Simulation summary

DFT (r2SCAN) predicts that boron nitride (space group P-6m2, hexagonal) (remark: doubtful: it includes the strain energy of another functional's geometry) has an energy relative to the P63/mmc phase of -1.75 meV/atom.